Computed values

formula & symmetry & case & method & remark & result \\
\hline
Q³ α-cristobalite SiO₂(101) surface (4.9 SiOH nm⁻²) & - & band of the Si-O stretch of O bonded to Mg and Si (one mode per cell) at the reacting site after the step Mg-O-H* + Hf(NMe2)4 → Mg-O-Hf(NMe2)3* + HNMe2 (earlier: MgCp2 binds at O-H and loses Cp as CpH, then H2O replaces the grafted group's Cp with OH, releasing CpH), 1.6 nm² surface cell & PBEsol & such values missed their lab check in r2SCAN+rVV10; the product may have lower forms & harmonic wavenumber 1092 cm-1 \\
A-type lanthanum oxide & - & pair made of an Al dopant on a La site and an interstitial H atom, charge -1, Cs symmetry, local vibrational mode: the 3rd highest of 7 & RPBE at r²SCAN's lattice & - & harmonic wavenumber (70-site cell, one k-point) 784 cm-1 \\
bare silicon (001) surface with a 2×1 reconstruction & - & band of the antisymmetric Sn-H stretch of SnH2 bonded to Ge (one mode per cell) at the reacting site after the step SnH4(g) → SnH3* + H* (at neighbouring atoms of two dimers in one row (bare Si and bare Ge)), 2.4 nm² surface cell & r²SCAN+rVV10 & the product may have lower forms & harmonic wavenumber 1898 cm-1; anharmonic wavenumber (Morse estimate) 1832 cm-1; harmonic wavenumber with D in place of H 1349 cm-1 \\
uncovered (110) face of molybdenum & - & band of the bend of CH bonded to two C, Mo and Pt (mixed with the rock of CH3 bonded to C; bend of CH bonded to two C and three Mo; one mode per cell) at the reacting site after the step Pt(MeCp)Me3 → Pt(MeCp)Me2* + Me*, 1.1 nm² surface cell & PBEsol & such values missed their lab check in r2SCAN+rVV10; other bonds also changed, which the equation doesn't show; the product may have lower forms & harmonic wavenumber 994 cm-1 \\
uncovered (0001) face of ruthenium & - & band of the symmetric Si-C stretch of CH3 bonded to Ru and Si (one mode per cell) at the reacting site after the step SiHMe3 → SiMe3* + H*, 1.0 nm² surface cell & rev-vdW-DF2 & such values missed their lab check in r2SCAN+rVV10; the product may have lower forms & harmonic wavenumber 556 cm-1 \\
amorphous InGaZnO₄ surface carrying 6.9 × 10¹⁴ OH/cm² & - & band of the bend of OH bonded to Ga and In (the lower in wavenumber of 2 such; one mode per cell) at the reacting site before the step O-ZrCl3* + H2O → O-ZrCl2(OH)* + HCl (earlier: ZrCl4 binds at O-H and loses Cl as HCl), 1.2 nm² surface cell & PBEsol & such values missed their lab check in r2SCAN+rVV10; one small patch, and a learned potential made the glass; other bonds also changed, which the equation doesn't show; less sure, as it couples to atoms that were held & harmonic wavenumber 817 cm-1 \\
4H-SiC & P63mc & Mg on Si's site next to Ti on Si's site, 4H polytype, charge -1, C1 symmetry, local vibrational mode: the highest of 4, mostly of atoms other than the defect's Mg, in a phonon gap & RPBE at r²SCAN's lattice & its lab check passed, but had no case like this & harmonic wavenumber 693 cm-1 \\
ordered Hf₀.₅Zr₀.₅O₂ & Pc & pair made of a Ga dopant on a Hf site and a Si dopant on a Hf site, polar orthorhombic phase, Hf and Zr in alternate (001) planes, charge -1, C1 symmetry, local vibrational mode: the 3rd highest of 3 & RPBE at r²SCAN's lattice & its lab check passed, but had no case like this & harmonic wavenumber 804 cm-1 \\